| compound | symmetry | case | theory | result | lab value |
|---|---|---|---|---|---|
| AlCuIr | C2/m | under 8 GPa pressure | PBE | cell volume per atom 13.0 Å3/atom | - |
| PbHfLaKO6 | F-43m | - | PBEsol | calculated Eg (direct) 2.700 eV | - |
| ordered AlP0.75As0.25 | R3m | uniaxially strained by -2% along [1-100] | PBE | cell volume per atom 21.3 Å3/atom | - |
| B3N2P | Imm2 | - | PBE+D3 | cell volume per atom 7.7 Å3/atom | - |
| HfGe2TiO8 | C2/m | - | PBEsol | cell volume per atom 10.5 Å3/atom | - |
| Mo | - | - | MACE-MPA-0 (machine-learned potential) | longitudinal wave velocity of the polycrystalline aggregate 6.670 km/s; transverse wave speed cT in a polycrystalline solid 3.278 km/s; elastic Debye temperature θD 438.2 K | longitudinal speed of sound = 6.29 km/s (293 K), transverse speed of sound = 3350 m/s (bcc), Debye temperature = 380 K (bcc, 298 K) |
| w-BN | - | uniaxially strained by +2% along [0001] | PBE+D3(BJ) | strain energy Es 7.231 meV/atom; uniaxial tensile stress (negative in compression) 19.28 GPa | - |
| KSb2 | Fd-3m | - | MACE-MPA-0 (machine-learned potential) | lowest zone-center optical phonon frequency (negative if imaginary) -55.07 cm^-1 | - |
| VC | Fm-3m | on the lattice of TaC | PBE | incompressibility 101 GPa | - |
| PtRuNa4Sb4 | C2/m | uniaxially strained by +2.25% along [010] | r2SCAN | cell volume per atom 25.5 Å3/atom | - |
| Al | - | (001) in-plane biaxial strain of +1% | r2SCAN | calculated band-gap energy 0.00 eV | unstrained Al (Fm-3m): band gap = 0 eV (a metal, no gap) |
| ordered Hf0.75Zr0.25S2 | Pmm2 | - | PBEsol | formation enthalpy -1.38 eV atom⁻¹ | - |